r2SCAN+rVV10 gives trigonal Mo2SSe2Te (space group No. 156) (biaxially strained by +1.5% in the (0001) plane) a calculated largest energy gap near the Fermi level of 0.411 eV and a calculated ε(lowest unoccupied) − ε(highest occupied) of 0.411 eV.
PBEsol gives a neutral missing titanium atom in orthorhombic BaTiO3 (barium titanium oxide) (space group No. 25) ((100)-oriented, in-plane biaxial strain of +1.5%, supercell size 30 atoms) (remark: doubtful) a total spin magnetic moment of the cell of 4 Bohr magnetons.
PET-MAD-S 1.6 (machine-learned potential) gives trigonal HfTi2N3 (hafnium titanium nitride) (space group No. 164) a bulk elastic modulus of 235 GPa.
HSE06@PBE gives a (110)-oriented slab of BPC2 (~11 Å thick ({112} of the parent tetragonal lattice)) an E_vac − E_CBM of 4.4 eV.